At the HSE06 level, the (010) surface plane of BaVOF₄ (space group Fdd2) (F-terminated, with OF beneath, from the bulk band edges) shows a VBM depth below vacuum of 6.60 eV.
According to HSE06, the (210) surface plane of RhSbS (space group P2₁3) (terminated by 2 Sb, with 2 Rh beneath, from the bulk band edges) has a VBM depth below vacuum of 5.49 eV.